First-principles data

At the r2SCAN level, Zr2MnIr3Si4 (P-4m2) shows a main component Vzz of the EFG tensor at Mn of -0.23 ×10²¹ V/m² and a Mn-site field-gradient asymmetry parameter of 0.14.

According to r²SCAN with HSE06 band edges, a native barium interstitial (Ba_{i}) in BaAl4O7 (#62) (Δμ at the growth limit of lowest defect ΔHf) (remark: further charges may be stable) has a defect formation energy ΔHD,q (q = +2, EF = EV) of -5.50 eV and a defect formation energy ΔHD,q (q = +1, EF = EV) of -0.23 eV.

At the r²SCAN+SOC level, CoIr2 (#71) shows a m_orb(Co) for M ∥ b of 0.079 μ_B, a m_orb(Ir) for M ∥ b of 0.017 μ_B, a μ_orb of Co (spins ∥ c) of 0.064 μ_B and a μ_orb of Ir (spins ∥ c) of -0.005 μ_B.

At the r2SCAN level, V5Ru6Pt (#71) shows a main component Vzz of the EFG tensor at Pt of 8.09 ×10²¹ V/m² and a Pt-site field-gradient asymmetry parameter of 0.33.

At the r2SCAN level, the Mössbauer signal from 197Au nuclei in Ca2Cu4AuAs3 (#115) shows an Au Mössbauer ΔEQ of 1.13 mm/s, a main component Vzz of the EFG tensor at Au of 10.7 ×10²¹ V/m² and an Au-site field-gradient asymmetry parameter of 0.00.

At the r2SCAN level, the Mössbauer signal from 193Ir nuclei in V12Rh3Ir (#47) shows an Ir Mössbauer ΔEQ of -0.02 mm/s, a main component Vzz of the EFG tensor at Ir of -0.11 ×10²¹ V/m² and an Ir-site field-gradient asymmetry parameter of 0.59.

According to HSE06+SOC, positive charge carriers (holes) in Ag2CdSnS4 (#6) has a Seebeck coefficient S at T = 600 K and doping concentration 1e+18 cm⁻³ of 190 uV/K, a Seebeck coefficient S at T = 600 K and doping concentration 1e+19 cm⁻³ of 401 uV/K, a Seebeck coefficient S at T = 600 K and doping concentration 1e+20 cm⁻³ of 223 uV/K and a Seebeck coefficient S at T = 600 K and doping concentration 1e+21 cm⁻³ of 93 uV/K.

At the r²SCAN with HSE06 band edges level, a tungsten-for-niobium substitution (WNb) in corundum-type Mg4Nb2O9 shows an emission bandwidth at 300 K for hole capture by a center of charge 0 of 0.70 eV.